Simulation summary

Compound, Space group, Case, Method, Remark, Result, experimental value
MgFeO₂, "P2₁/c, No. 14", -, r²SCAN+U, -, cell volume per atom 9.8 Å³/atom, -
4H-SnS₂, -, -, HSE06, -, computed direct band gap 2.39 eV, "SnS2 (CdI2 type, P-3m1): smallest direct gap 2.88 eV (single crystal, forbidden direct transitions, optical absorption)"
LiAl5Sb4Te2, C2, -, "derived from HSE06, and from the study of doping limits (r²SCAN+rVV10, against HSE06's band edges)", -, doping-limit window width 0.73 eV, -
Sr₅Ta₆O₂₀, "P1̄, No. 2", -, r²SCAN+rVV10, -, modulus of elasticity in shear 71 GPa; E-modulus 177 GPa, -
Mg3Zn12AlOF31, Cm, -, r²SCAN+rVV10, -, bulk modulus K 119 GPa, -
Ba₂Sr₂O(O₂)₃, "Pmma, No. 51", -, HSE06, -, computed E_gap 4.63 eV, -
Na2CdTe2, Ibam, -, G0W0@r²SCAN (with r²SCAN's spin-orbit coupling added), -, smallest direct bandgap in single-shot GW (G₀W₀) with spin–orbit effects 2.61 eV; computed difference between the direct and fundamental band gaps (G0W0+SOC) 0.00 eV, -
normal spinel MnGa₂O₄ (100), -, slab: large, the study of adsorption in HSE06 (starting from r²SCAN's structures), -, HSE06 adsorption energy of CO -0.45 eV, -
NaSc5Ir4Ag2, P4/mmm, -, r²SCAN, -, net magnetization 0.00 Bohr magnetons per atom, -
Ca₂YPt₂, "R3̄, No. 148", -, r²SCAN, -, modulus of elasticity in shear 24 GPa; E-modulus 64 GPa, -
Sr₃Nb₂O₈, "R3̄m, No. 166", -, r²SCAN, -, net magnetization 0.00 Bohr magnetons per atom, -
HfV₂, "P6₃/mmc, No. 194", -, r²SCAN, the magnetic order is undecided, highest magnetic moment on any atom 1.57 μ_B; μ0M 0.00 T; absolute value of the spin polarization at EF 0.00 %; ferromagnetic stabilization energy relative to the lowest competing magnetic order -10 meV per magnetic atom, -
Ge₅TeSe₄, "Cm, No. 8", -, r²SCAN, -, cell volume per atom 24.8 Å³/atom, -
Mg2CdZn7Te2O16, C2221, -, HSE06, -, E_f -1.55 eV per atom, -
Ti₃Al₇ (115), "P4̄m2, No. 115", -, r²SCAN, -, vacuum work function 4.45 eV, -
Hf₇Nb₂N₉, "Fm3̄m, No. 225", neutral vacant N site (Va_{N}), r²SCAN, -, vacancy-induced change in total magnetic moment 0.00 μ_B, -